DFT results

Within HSE06, a boron substitutional on gallium paired with a boron substitutional on gallium in α-GaN (charge +1, spin 1/2, about C1 symmetry, nucleus: Ga with 4 N at 1.91 to 2.01 Å, 2.01 Å from the atom with the most spin) (remark: the isotropic part lacks core polarization) is found to have a ⁶⁹Ga A-tensor eigenvalue of least magnitude of -83.2 MHz, an intermediate-magnitude principal value of the ⁶⁹Ga hyperfine tensor of -89.0 MHz and a largest-magnitude principal value of the ⁶⁹Ga hyperfine tensor of -94.9 MHz.